First-principles data

Crystal & Space group & Case & Method & Binding energy of one added H atom [eV] & Volume that one added H atom takes up [Å³] & Change of the cell's net moment with one H atom added [μB] \\
\hline
Ca1 Pd3 & No. 221 & H$_{i}$ center & r2SCAN & 0.58 & 1.9 & 0.00 \\
Lu2Co3Si5 & P4/mnc & interstitial H & PBEsol & -0.44 & 2.7 & 0.46 \\